With PBE+D3(BJ), we obtain for W₂Mo₂S₃Se₅ (Pm) (under biaxial strain of +1.2% in the (001) plane) a harmonic average of the effective mass of holes over crystal directions of 0.779 m0, an elastic strain energy of 4.020 meV atom⁻¹ and a half-trace of the in-plane stress tensor (compression negative) of 2.880 GPa.
Calculations on Mg₂Zn₃O₅ (I4̄m2) (under uniaxial strain of -1.5% in the [001] direction) with DFT-PBEsol (remark: doubtful: the differences between the cells may be largely numerical noise or rounding) yield a harmonic average of the effective mass of holes over crystal directions of 0.966 m0.
Calculations on Sc₃YGaN₅ (Cm) with DFT-PBE yield a harmonic average of the effective mass of holes over crystal directions of 0.477 m0.
With PBE+D3(BJ), we obtain for TiSn2S3Se3 (P3m1) (remark: doubtful: the gap is so narrow that the bands may be inverted) a harmonic average of the effective mass of holes over crystal directions of 0.176 m0.
With DFT-PBE, we obtain for LiGaSSe (I2₁2₁2₁) a harmonic average of the effective mass of holes over crystal directions of 0.494 m0.
With TPSS, we obtain for Ga2Al3N5 (I-4m2) (at 6 GPa) (remark: doubtful) a harmonic average of the effective mass of holes over crystal directions of 0.638 m0.
Calculations on Hf₂Zr₂SnS₁₀ (P3̄m1) ((0001) in-plane biaxial strain of +1.5%, no out-of-plane cell relaxation) with r²SCAN+rVV10 yield a harmonic average of the effective mass of holes over crystal directions of 0.722 m0.
Calculations on SrAl₂B₂S₇ (R32) with DFT (r2SCAN) (remark: doubtful) yield a harmonic average of the effective mass of holes over crystal directions of 3.086 m0.
With r²SCAN+D3(BJ), we obtain for B₂NP (P6̄m2) (at 1 gigapascals) a harmonic average of the effective mass of holes over crystal directions of 0.114 m0.
With PBE+D3(BJ), we obtain for As₂Te₂S (R3m) (remark: doubtful) a harmonic average of the effective mass of holes over crystal directions of 0.051 m0.
With optB88-vdW, we obtain for WMoO4 (P-6m2) (-1% biaxial strain in the (0001) plane) a harmonic average of the effective mass of holes over crystal directions of 0.504 m0, an elastic strain energy of 4.859 meV atom⁻¹ and a half-trace of the in-plane stress tensor (compression negative) of -6.993 GPa.
With DFT-PBE, we obtain for YSc₂InN₄ (I4/mmm) (-2.4% axial strain along [110] at fixed cross-section) (remark: doubtful) a harmonic average of the effective mass of holes over crystal directions of 0.439 m0.
Calculations on Ge₂SiN₄ (I4̄2d) with DFT-PBE (remark: doubtful) yield a harmonic average of the effective mass of holes over crystal directions of 1.513 m0.
With DFT-PBEsol, we obtain for GeSi₅N₈ (R3̄m) (remark: doubtful) a harmonic average of the effective mass of holes over crystal directions of 0.975 m0.
Calculations on TiO₂ (P3₁21) (under uniaxial strain of -0.5% in the [0001] direction) with rSCAN (remark: doubtful) yield a harmonic average of the effective mass of holes over crystal directions of 1.700 m0. When unstrained TiO2 (anatase, I41/amd) is measured, the hole mass is 0.8 m_e.
With DFT-PBE, we obtain for chalcopyrite MgSiP₂ (I4̄2d) a harmonic average of the effective mass of holes over crystal directions of 0.343 m0.
Calculations on MgSiSb2O8 (Amm2) with TPSS (remark: doubtful) yield a harmonic average of the effective mass of holes over crystal directions of 2.058 m0.
Calculations on Li₂MnO₂F (Cc) ((001) in-plane biaxial strain of +2%, no out-of-plane cell relaxation) with DFT-PBEsol yield a harmonic average of the effective mass of holes over crystal directions of 1.544 m0, a largest local magnetic moment (spin contribution) of 3.614 μ_B, an elastic strain energy of 4.167 meV atom⁻¹ and a half-trace of the in-plane stress tensor (compression negative) of 4.354 GPa.
Calculations on GeSi₃O₈ (Pmmm) (under biaxial strain of +2.4% in the (001) plane) with GLLB-SC yield a harmonic average of the effective mass of holes over crystal directions of 1.488 m0.
With GLLB-SC, we obtain for TeMoO₆ (P4/mbm) (remark: doubtful) a harmonic average of the effective mass of holes over crystal directions of 1.964 m0.
Calculations on HfZr₃S₈ (Amm2) with DFT (r2SCAN) yield a harmonic average of the effective mass of holes over crystal directions of 0.427 m0.
Calculations on ZrGeO₄ (P4/nbm) with DFT (r2SCAN) (remark: doubtful) yield a harmonic average of the effective mass of holes over crystal directions of 2.219 m0.
Calculations on an isolated sheet of SnGeBi₄S₈ with DFT (LDA) yield a harmonic average of the effective mass of holes over crystal directions of 0.717 m0.
With DFT (r2SCAN), we obtain for Pb₂TiSnO₆ (Pmm2) a harmonic average of the effective mass of holes over crystal directions of 0.596 m0.